Calculated properties

[HISS] near-interfacial O_i defect in an a-ZrO₂/a-Al₂O₃ stack, 5.1 Å into the amorphous Al2O3 from interface 2, bonded to 2 O at charge +2, bonded to 3 Al at charge -2 (remark: one site in one model; a metastable level in HSE06; the defect moves or rebonds away from this site; the same calculation in HSE06 missed its lab check): 0/-1 trap level above the valence band edge of amorphous ZrO₂ = 2.77 eV